DFT results

| crystal | system | method | remark | harmonic frequency ω [cm^-1] |
|---|---|---|---|---|
| Q³ α-cristobalite SiO<sub>2</sub>(101) surface (4.9 SiOH nm⁻²) | band of the antisymmetric Si-C stretch of CH3 bonded to Si (mixed with the rock of CH3 bonded to Si; skeletal bend at Si bonded to two C, N and O; one mode per cell) at the reacting site after the step O-H* + SiMe3(NEt2) → O-SiMe2(NEt2)* + CH4, 1.6 nm² per periodic cell | rev-vdW-DF2 | such values missed their lab check in r2SCAN+rVV10; the product may have lower forms | 787 |